DFT results

Within GGA-PBEsol, CaInSnH (P3m1, No. 156) is found to have a formation energy of -0.32 eV/atom.
Within GGA-PBEsol, ordered Ba0.25Sr0.75O (Cmmm, No. 65) is found to have a formation energy of -2.74 eV/atom.
CrAu8 (I4/mmm, No. 139) was studied in HSE, where its formation energy equals -0.06 eV/atom.
TiWC (Pmn2_1, No. 31) was studied in GGA-PBEsol, where its formation energy equals -0.54 eV/atom.
Within r²SCAN+D3(BJ), GeBiSe3 (P-31m, No. 162) is found to have a formation energy of -0.38 eV/atom.
Within PET-MAD-S 1.6 (machine-learned potential), Ru2CuAl (P4mm, No. 99) is found to have a formation energy of -0.12 eV/atom.
Pb3MgSe4 (R-3m, No. 166) was studied in r²SCAN, where its formation energy equals -0.84 eV/atom.
Within PET-OMAD-S (machine-learned potential), ordered Hf0.25Zr0.75Pt2 (Immm, No. 71) is found to have a formation energy of -1.00 eV/atom.
Within HSE, SrPdPt3Ag (R3m, No. 160) is found to have a formation energy of -0.52 eV/atom.
Within optPBE-vdW, ZrTa2Ru (P4mm, No. 99) is found to have a formation energy of -0.26 eV/atom.
ordered In0.25Ga0.75Sb (R3m, No. 160) was studied in PET-OMat-S (machine-learned potential), where its formation energy equals -0.12 eV/atom.
Within DFT-LDA, ordered Na1.75Li0.25Te (P-43m, No. 215) (remark: doubtful: it includes the strain energy of another functional's geometry) is found to have a formation energy of -0.92 eV/atom.
Within vdW-DF2, Ba2YO4 (I4/mmm, No. 139) is found to have a formation energy of -3.12 eV/atom.
InGa2B2Bi5 (R3m) was studied in r²SCAN+SOC, where its formation energy equals 0.48 eV/atom.
Within rSCAN, ordered Mg2Sn0.5Si0.5O4 (F-43m, No. 216) (remark: doubtful: it includes the strain energy of another functional's geometry) is found to have a formation energy of -2.72 eV/atom.
Ba2TiSnSe6 (Fm-3m, No. 225) was studied in r²SCAN, where its formation energy equals -1.31 eV/atom.